Simulation summary

dehydrated a-SiO₂ (strained, exposed Si sites, 1.4 free OH nm⁻²), C atom (bonded to 3 H and C) of intact adsorbed BuPO3H2, coverage 0.69 per nm²; HSE06 ΔSCF on r2SCAN+rVV10 geometries (remark: its lab check passed, but had no case like this; one small patch, and a learned potential made the glass; the surface is metastable, as it has a lower form; at best metastable, as a reacted form is lower); C 1s binding energy (referenced to the vacuum level of the adsorbate-free surface, calibrated to one measured line) 290.86 eV
(2×2)-O_hcp/Ru(0001) at θ_O = 0.25, C atom (bonded to H, O and C, and to Ru of the surface) of intact adsorbed butanal, coverage 0.99 per nm²; PBEsol ΔSCF on r2SCAN+rVV10 geometries (remark: its lab check passed, but had no case like this); C 1s core-level binding energy relative to E_F (calibrated against one experimental peak) 284.69 eV
hydroxylated monoclinic HfO2(-111), with 2.3 terminal OH and 2.3 bridging OH per nm², C atom (bonded to H, C and N; 2.6 Å above the adsorbate-free surface's top heavy atom) of intact adsorbed imidazole, coverage 0.76 per nm²; PBEsol ΔSCF on r2SCAN+rVV10 geometries (remark: its lab check passed, but had no case like this); C 1s binding energy (referenced to the vacuum level of the adsorbate-free surface, calibrated to one measured line) 291.68 eV
Ir(111)-(2×2)-O (θ = 1/4, fcc sites), C atom (bonded to 2 H, O and C) of intact adsorbed EtOH, coverage 0.98 per nm²; RPBE ΔSCF on r2SCAN+rVV10 geometries; C 1s core-level binding energy relative to E_F (calibrated against one experimental peak) 286.05 eV
bare Mo(110), C atom (bonded to 2 H and 2 C) of intact adsorbed Si(nPr)Cl3, coverage 0.89 per nm²; r2SCAN ΔSCF on r2SCAN+rVV10 geometries (remark: its lab check passed, but had no case like this; at best metastable, as a reacted form is lower); C 1s core-level binding energy relative to E_F (calibrated against one experimental peak) 285.37 eV
fluorine-passivated Si(100)-2×1 surface with a single F on every dimer atom, C atom (in C7H5CoO2; bonded to O and Co) of reacted CoCp(CO)2 (inserted into a surface Si-Si bond), coverage 0.85 per nm²; PBEsol ΔSCF on r2SCAN+rVV10 geometries (remark: its lab check passed, but had no case like this; other products may be lower; less sure, as electrons probably drifted into a level that the hole pulls down); C 1s binding energy (referenced to the vacuum level of the adsorbate-free surface, calibrated to one measured line) 292.26 eV